First-principles data

Within an optimally tuned hybrid (PBE-based, with a spin-orbit correction), SrMg(CO3)2 (R-3) is found to have a calculated excess of the least direct gap over the band gap, by the optimally tuned hybrid of 0.24 eV.
Within an optimally tuned hybrid (PBE-based, with a spin-orbit correction), Ga₂MgS₄ (I4̄, #82) is found to have a calculated excess of the least direct gap over the band gap, by the optimally tuned hybrid of 0.00 eV.
CdLiBO₃ (P6̄, #174) was studied in an optimally tuned hybrid (PBE-based, with a spin-orbit correction), where its calculated excess of the least direct gap over the band gap, by the optimally tuned hybrid equals 0.30 eV.
Within an optimally tuned hybrid (PBE-based, with a spin-orbit correction), SrCO₃ (R3m, #160) is found to have a calculated excess of the least direct gap over the band gap, by the optimally tuned hybrid of 0.21 eV.
Within an optimally tuned hybrid (PBE-based, with a spin-orbit correction), AcNaSe₂ (P6₃mc, #186) is found to have a calculated excess of the least direct gap over the band gap, by the optimally tuned hybrid of 0.24 eV.
Na2GeO3 (Cmc21) was studied in an optimally tuned hybrid (PBE-based, with a spin-orbit correction), where its calculated excess of the least direct gap over the band gap, by the optimally tuned hybrid equals 0.22 eV.
TaKF₆ (Fm3̄m, #225) was studied in an optimally tuned hybrid (PBE-based, with a spin-orbit correction), where its calculated excess of the least direct gap over the band gap, by the optimally tuned hybrid equals 0.00 eV.
Sr3V2O8 (R-3m) was studied in an optimally tuned hybrid (PBE-based, with a spin-orbit correction), where its calculated excess of the least direct gap over the band gap, by the optimally tuned hybrid equals 0.19 eV.
CaS₂O₆ (P2₁/c, #14) was studied in an optimally tuned hybrid (PBE-based), where its calculated excess of the least direct gap over the band gap, by the optimally tuned hybrid equals 0.00 eV, its tuned share of exact exchange at short range equals 36.8 % and its spread of the Wannier function that it's tuned on equals 3.03 Å².
Within an optimally tuned hybrid (PBE-based), AlLiS₂ (Pna2₁, #33) is found to have a calculated excess of the least direct gap over the band gap, by the optimally tuned hybrid of 0.07 eV, a tuned share of exact exchange at short range of 39.2 % and a spread of the Wannier function that it's tuned on of 1.83 Å².
NdLiO₂ (Pmmn, #59) (permittivity: PBEsol) was studied in an optimally tuned hybrid (PBE-based, from PBEsol's permittivity) (remark: 4f levels left out), where its calculated excess of the least direct gap over the band gap, by the optimally tuned hybrid equals 0.24 eV, its tuned share of exact exchange at short range equals 29.0 % and its spread of the Wannier function that it's tuned on equals 1.06 Å².
Within an optimally tuned hybrid (PBE-based, with a spin-orbit correction), ZrLi₂N₂ (P3̄m1, #164) is found to have a calculated excess of the least direct gap over the band gap, by the optimally tuned hybrid of 0.75 eV.
Within an optimally tuned hybrid (PBE-based), CaO₂ (C2/c, #15) is found to have a calculated excess of the least direct gap over the band gap, by the optimally tuned hybrid of 0.70 eV, a tuned share of exact exchange at short range of 38.3 % and a spread of the Wannier function that it's tuned on of 1.75 Å².
Within an optimally tuned hybrid (PBE-based, with a spin-orbit correction), LuOCl (R-3m) is found to have a calculated excess of the least direct gap over the band gap, by the optimally tuned hybrid of 0.23 eV.
chalcopyrite MgSiP₂ was studied in an optimally tuned hybrid (PBE-based), where its calculated excess of the least direct gap over the band gap, by the optimally tuned hybrid equals 0.00 eV, its tuned share of exact exchange at short range equals 25.3 % and its spread of the Wannier function that it's tuned on equals 2.95 Å².
Within an optimally tuned hybrid (PBE-based, with a spin-orbit correction), TaSr₂TlO₆ (P2₁/c, #14) is found to have a calculated excess of the least direct gap over the band gap, by the optimally tuned hybrid of 0.41 eV.
W₂LuRbO₈ (C2/c, #15) was studied in an optimally tuned hybrid (PBE-based, with a spin-orbit correction), where its calculated excess of the least direct gap over the band gap, by the optimally tuned hybrid equals 0.00 eV.
AlIn₂N₃ (Cmc2₁, #36) was studied in an optimally tuned hybrid (PBE-based, with a spin-orbit correction), where its calculated excess of the least direct gap over the band gap, by the optimally tuned hybrid equals 0.00 eV.
Within an optimally tuned hybrid (PBE-based, with a spin-orbit correction), Cu₂BaS₂ (Pnma, #62) is found to have a calculated excess of the least direct gap over the band gap, by the optimally tuned hybrid of 0.01 eV.
Within an optimally tuned hybrid (PBE-based, with a spin-orbit correction), CuSbS2 (Pnma) is found to have a calculated excess of the least direct gap over the band gap, by the optimally tuned hybrid of 0.06 eV.
open-framework Si (Si24) (Cmcm, #63) was studied in an optimally tuned hybrid (PBE-based), where its calculated excess of the least direct gap over the band gap, by the optimally tuned hybrid equals 0.06 eV, its tuned share of exact exchange at short range equals 18.9 % and its spread of the Wannier function that it's tuned on equals 2.24 Å².
Within an optimally tuned hybrid (PBE-based, with a spin-orbit correction), Mg₂YRbSe₄ (R3̄m, #166) is found to have a calculated excess of the least direct gap over the band gap, by the optimally tuned hybrid of 0.19 eV.
Within an optimally tuned hybrid (PBE-based, with a spin-orbit correction), AgBaLiS₂ (I4̄m2, #119) is found to have a calculated excess of the least direct gap over the band gap, by the optimally tuned hybrid of 0.00 eV.
Bi₂Ca₂Sr (P3̄m1, #164) was studied in an optimally tuned hybrid (PBE-based, with a spin-orbit correction), where its calculated excess of the least direct gap over the band gap, by the optimally tuned hybrid equals 0.00 eV.
Within an optimally tuned hybrid (PBE-based, with a spin-orbit correction), NbS₂I₂ (C2/m, #12) is found to have a calculated excess of the least direct gap over the band gap, by the optimally tuned hybrid of 0.11 eV.
Within an optimally tuned hybrid (PBE-based, with a spin-orbit correction), TaCuCs₂S₄ (C2, #5) is found to have a calculated excess of the least direct gap over the band gap, by the optimally tuned hybrid of 0.26 eV.
Within an optimally tuned hybrid (PBE-based, with a spin-orbit correction), NbCs₃F₈ (I4̄2m, #121) is found to have a calculated excess of the least direct gap over the band gap, by the optimally tuned hybrid of 0.02 eV.
Within an optimally tuned hybrid (PBE-based, with a spin-orbit correction), NbLi₂KO₄ (I4̄2m, #121) is found to have a calculated excess of the least direct gap over the band gap, by the optimally tuned hybrid of 0.47 eV.
MgS₂ (Pa3̄, #205) was studied in an optimally tuned hybrid (PBE-based), where its calculated excess of the least direct gap over the band gap, by the optimally tuned hybrid equals 0.24 eV, its tuned share of exact exchange at short range equals 32.5 % and its spread of the Wannier function that it's tuned on equals 1.99 Å².
Within an optimally tuned hybrid (PBE-based, with a spin-orbit correction), Ga₂BaGeSe₆ (P1, #1) is found to have a calculated excess of the least direct gap over the band gap, by the optimally tuned hybrid of 0.13 eV.
MgS2O6 (P21/c) was studied in an optimally tuned hybrid (PBE-based), where its calculated excess of the least direct gap over the band gap, by the optimally tuned hybrid equals 0.03 eV, its tuned share of exact exchange at short range equals 35.7 % and its spread of the Wannier function that it's tuned on equals 1.56 Å².
Within an optimally tuned hybrid (PBE-based, with a spin-orbit correction), Ga₄Hg₃Se₉ (P1, #1) is found to have a calculated excess of the least direct gap over the band gap, by the optimally tuned hybrid of 0.00 eV.